{"compound": "PH3 adsorbed on Cu(100), with half a layer of Cl in fourfold hollows (c(2×2))", "system": "coverage 0.99 per nm², intact", "method": "r2SCAN+rVV10", "adsorption-induced deformation energy of the surface [eV]": 0.00, "adsorbate strain energy (distortion/interaction analysis) [eV]": 0.00, "adsorbate-slab interaction energy, excluding deformation energies [eV]": -0.17, "change in nonlocal dispersion energy on adsorption [eV]": -0.12, "ΔZPE of adsorption [eV]": 0.02, "highest harmonic vibrational frequency of the adsorbate [cm^-1]": 2402}
{"compound": "Ta(NMe2)5 adsorbed on bare θ-TaN(0001), ending in Ta", "system": "coverage 1.12 per nm², intact", "method": "r2SCAN+rVV10", "remark": "the surface is metastable, as it has a lower form; at best metastable, as a reacted form is lower in r2SCAN+rVV10", "adsorption-induced deformation energy of the surface [eV]": 0.37, "adsorbate strain energy (distortion/interaction analysis) [eV]": 3.95, "adsorbate-slab interaction energy, excluding deformation energies [eV]": -6.67, "change in nonlocal dispersion energy on adsorption [eV]": -1.67}
{"compound": "SiMe3Cl adsorbed on bare tetragonal W2N(001), of the β-Mo2N type", "system": "molecularly adsorbed at 0.68 per nm²", "method": "r2SCAN+rVV10", "remark": "the surface is metastable, as it has a lower form; at best metastable, as a reacted form is lower in r2SCAN+rVV10", "adsorption-induced deformation energy of the surface [eV]": 0.07, "adsorbate strain energy (distortion/interaction analysis) [eV]": 0.07, "adsorbate-slab interaction energy, excluding deformation energies [eV]": -1.14, "change in nonlocal dispersion energy on adsorption [eV]": -0.50}
{"compound": "SiH2(NEt2)2 adsorbed on bare TiN(111), ending in Ti", "system": "molecularly adsorbed at 0.68 per nm²", "method": "r2SCAN+rVV10", "remark": "the slab's magnetism is unchecked; the slab's magnetism is probably much exaggerated; at best metastable, as a reacted form is lower in r2SCAN+rVV10", "adsorption-induced deformation energy of the surface [eV]": 0.08, "adsorbate strain energy (distortion/interaction analysis) [eV]": 2.02, "adsorbate-slab interaction energy, excluding deformation energies [eV]": -5.60, "change in nonlocal dispersion energy on adsorption [eV]": -0.87}
{"compound": "Si2H6 adsorbate on chlorinated P2_1/c HfO2(-111), 2.3 terminal and 6.9 bridging Cl nm⁻²", "system": "molecularly adsorbed at 0.76 per nm²", "method": "r2SCAN+rVV10", "adsorption-induced deformation energy of the surface [eV]": 0.00, "adsorbate strain energy (distortion/interaction analysis) [eV]": 0.00, "adsorbate-slab interaction energy, excluding deformation energies [eV]": -0.29, "change in nonlocal dispersion energy on adsorption [eV]": -0.22}
{"compound": "dicobalt hexacarbonyl tert-butylacetylene adsorbed on bare InP(110)", "system": "molecularly adsorbed at 0.68 per nm²", "method": "r2SCAN+rVV10", "adsorption-induced deformation energy of the surface [eV]": 0.01, "adsorbate strain energy (distortion/interaction analysis) [eV]": 0.03, "adsorbate-slab interaction energy, excluding deformation energies [eV]": -0.95, "change in nonlocal dispersion energy on adsorption [eV]": -0.55}
{"compound": "RuCp2 adsorbed on bare Ru(10-10)", "system": "molecularly adsorbed at 1.09 per nm²", "method": "r2SCAN+rVV10", "remark": "at best metastable, as a reacted form is lower in r2SCAN+rVV10", "adsorption-induced deformation energy of the surface [eV]": 0.07, "adsorbate strain energy (distortion/interaction analysis) [eV]": 0.22, "adsorbate-slab interaction energy, excluding deformation energies [eV]": -1.84, "change in nonlocal dispersion energy on adsorption [eV]": -0.72}
{"compound": "CF2 on the fully C–H terminated 4H-SiC(000-1) surface", "system": "molecularly adsorbed at 1.02 per nm²", "method": "r2SCAN+rVV10", "remark": "at best metastable, as a reacted form is lower in r2SCAN+rVV10", "adsorption-induced deformation energy of the surface [eV]": 0.00, "adsorbate strain energy (distortion/interaction analysis) [eV]": 0.00, "adsorbate-slab interaction energy, excluding deformation energies [eV]": -0.16, "change in nonlocal dispersion energy on adsorption [eV]": -0.12, "ΔZPE of adsorption [eV]": 0.02, "highest harmonic vibrational frequency of the adsorbate [cm^-1]": 1194}
{"compound": "PH3 on GaN(10-10) with every top Ga capped by one NH2 and every top N capped by one H", "system": "molecularly adsorbed at 1.01 per nm²", "method": "r2SCAN+rVV10", "adsorption-induced deformation energy of the surface [eV]": 0.00, "adsorbate strain energy (distortion/interaction analysis) [eV]": 0.00, "adsorbate-slab interaction energy, excluding deformation energies [eV]": -0.27, "change in nonlocal dispersion energy on adsorption [eV]": -0.15, "ΔZPE of adsorption [eV]": 0.04, "highest harmonic vibrational frequency of the adsorbate [cm^-1]": 2398}
{"compound": "Zr(NMe2)4 adsorbed on fluorinated bixbyite In2O3(111), with 3.4 bridging F per nm²", "system": "molecularly adsorbed at 0.56 per nm²", "method": "r2SCAN+rVV10", "remark": "a bond of the surface opens", "adsorption-induced deformation energy of the surface [eV]": 1.33, "adsorbate strain energy (distortion/interaction analysis) [eV]": 1.87, "adsorbate-slab interaction energy, excluding deformation energies [eV]": -6.37, "change in nonlocal dispersion energy on adsorption [eV]": -1.00}
{"compound": "CoCp2 adsorbed on Si(111), with one Cl on each top Si atom", "system": "molecularly adsorbed at 0.87 per nm²", "method": "r2SCAN+rVV10", "remark": "the gap nearly closes, so it's sensitive to the cell and method", "adsorption-induced deformation energy of the surface [eV]": 0.04, "adsorbate strain energy (distortion/interaction analysis) [eV]": 0.06, "adsorbate-slab interaction energy, excluding deformation energies [eV]": -0.92, "change in nonlocal dispersion energy on adsorption [eV]": -0.36}
{"compound": "MeOH adsorbed on fluorinated wurtzite ZnO(0001), with 5.6 bridging F per nm²", "system": "molecularly adsorbed at 0.92 per nm²", "method": "r2SCAN+rVV10", "remark": "the slab has an unscreened polarization field; a bond of the surface opens", "adsorption-induced deformation energy of the surface [eV]": 0.75, "adsorbate strain energy (distortion/interaction analysis) [eV]": 0.10, "adsorbate-slab interaction energy, excluding deformation energies [eV]": -2.11, "change in nonlocal dispersion energy on adsorption [eV]": -0.18, "ΔZPE of adsorption [eV]": 0.05, "highest harmonic vibrational frequency of the adsorbate [cm^-1]": 3112}
{"compound": "Ti(NMe2)4 adsorbed on fluorinated bixbyite Y2O3(111), with 3.1 bridging F per nm²", "system": "molecularly adsorbed at 0.52 per nm²", "method": "r2SCAN+rVV10", "adsorption-induced deformation energy of the surface [eV]": 0.43, "adsorbate strain energy (distortion/interaction analysis) [eV]": 1.58, "adsorbate-slab interaction energy, excluding deformation energies [eV]": -4.07, "change in nonlocal dispersion energy on adsorption [eV]": -0.95}
{"compound": "pyridine adsorbate on a bare Au(111) slab", "system": "molecularly adsorbed at 0.86 per nm²", "method": "r2SCAN+rVV10", "remark": "the real surface's reconstruction is left out", "adsorption-induced deformation energy of the surface [eV]": 0.03, "adsorbate strain energy (distortion/interaction analysis) [eV]": 0.02, "adsorbate-slab interaction energy, excluding deformation energies [eV]": -0.92, "change in nonlocal dispersion energy on adsorption [eV]": -0.37}
{"compound": "WOCl4 adsorbed on bare CoSi2(111), ending in a Si-Co-Si trilayer", "system": "coverage 0.91 per nm², intact", "method": "r2SCAN+rVV10", "remark": "partly dissociated, with a bond stretched by over 18%; at best metastable, as a reacted form is lower in r2SCAN+rVV10", "adsorption-induced deformation energy of the surface [eV]": 0.52, "adsorbate strain energy (distortion/interaction analysis) [eV]": 4.18, "adsorbate-slab interaction energy, excluding deformation energies [eV]": -6.97, "change in nonlocal dispersion energy on adsorption [eV]": -0.70, "ΔZPE of adsorption [eV]": 0.00, "highest harmonic vibrational frequency of the adsorbate [cm^-1]": 697}